{"compound": "SiO2(101) (α-cristobalite, 4.9 single silanols/nm²)", "system": "band of the O-H stretch of OH bonded to Hf (the 2nd highest in wavenumber of 3 such; one mode per cell) at the reacting site before the step Hf-O-H* + TiCl4 → Hf-O-TiCl3* + HCl (earlier: HfCl4 binds at O-H and loses Cl as HCl, then H2O replaces the grafted group's Cl with OH, releasing HCl (three times)), 1.6 nm² cell", "method": "rev-vdW-DF2", "remark": "such values missed their lab check in r2SCAN+rVV10", "harmonic frequency [cm^-1]": 3728}